Simulation summary

According to LDA, a (100) slab of MgC<sub>2</sub> (magnesium acetylide) (space group P4<sub>2</sub>/mnm) (7.8 Å thick film) (remark: doubtful: it includes the strain energy of another functional's geometry) has a γ<sub>surf</sub> of 1.4 J/m^2.
According to r²SCAN+rVV10, Ta<sub>2</sub>MoMnRu<sub>2</sub> (space group I4mm) has a mean density of states in a window of roughly ±0.4 eV centred on E<sub>F</sub> of 0.732 states/eV per atom.
At the PBEsol level, La4Co2PdAuC2 (space group I4/mmm) shows a transverse elastic wave velocity in the polycrystal of 2.158 km/s and an elastic Debye temperature θ<sub>D</sub> of 265.8 K.
According to HSE12, the (001) surface of FeSeS (space group P213) (13.8 Å film) has an E<sub>vac</sub> − E<sub>CBM</sub> of 3.4 eV.
At the r²SCAN+rVV10 level, Y<sub>Ca</sub> in CaCrF<sub>5</sub> (space group C2/c) (1-in-4 replacement) (remark: doubtful: it includes the strain energy of another functional's geometry) shows a substitutional energy of -0.5 eV.
At the HSE06 level, Li<sub>Cu</sub> (14-fold site) in Cu<sub>17</sub>In<sub>2</sub> (space group R-3m) (1-in-34 replacement) shows a mean density of states in a window of roughly ±0.4 eV centred on E<sub>F</sub> of 0.258 states/eV per atom.
According to PBEsol, P<sub>Te</sub> in CsCl-type neptunium monotelluride (1-in-16 replacement) has a mean density of states in a window of roughly ±0.4 eV centred on E<sub>F</sub> of 2.870 states/eV per atom, a DOS spin polarization near E<sub>F</sub> of 88.86 %, a net spin magnetisation per cell of 75.42 μB and a max. atomic spin moment m<sub>s</sub> of 4.034 μB.
At the HSE06 level, a (101) slab of InBi (indium bismuthide) (space group P4/nmm) (6.9 Å thick film) shows an electron work function of 4.0 eV.